With r²SCAN, we obtain for a (100)-oriented InNi₈ surface (I4/mmm) (7.6 Å film) a work function of 4.25 eV.
With LDA, we obtain for a (100)-oriented BiInMg₂ surface (Pmmn) (13.3 Å film) (remark: doubtful: the cells may differ in a second way, such as a distortion that only some of them made, so their differences needn't come from the stated change) a work function of 4.17 eV.
With r²SCAN, we obtain for a (0001)-oriented Zn₂IrGe surface (P6₃/mmc) (8.2 Å film) a work function of 3.90 eV.
With r²SCAN, we obtain for a (100)-oriented AgBaSi surface (Immm) (4.5 Å film) a work function of 2.98 eV.